Computed values

Within DFT-LDA, an antiparallel bilayer of WSi2N4 in AbBcBbA AcCbCcA stacking (sites lettered from the bottom, anions in capitals) (remark: not checked against measurements) is found to have an energy relative to AbBcBbA BaAcAaB stacking of 61.97 meV per unit cell and an interlayer spacing between the facing atomic planes of 3.604 Å.
Within DFT-LDA, an antiparallel bilayer of WSi2N4 on MoSi2N4 midway between AbBcBbA BaAcAaB and AbBcBbA CbBaBbC stacking (sites lettered from the bottom, anions in capitals, strained to a common lattice) (remark: not checked against measurements) is found to have an energy relative to AbBcBbA BaAcAaB stacking of 32.04 meV per unit cell, an interlayer spacing between the facing atomic planes of 3.116 Å and an electrostatic potential step (vacuum above minus below) of 0.9 mV.
Within r2SCAN+rVV10, an antiparallel bilayer of MoSi2N4 in AbBcBbA AcCbCcA stacking (sites lettered from the bottom, anions in capitals) (remark: not checked against measurements) is found to have an energy relative to AbBcBbA BaAcAaB stacking of 80.20 meV per unit cell and an interlayer spacing between the facing atomic planes of 3.460 Å.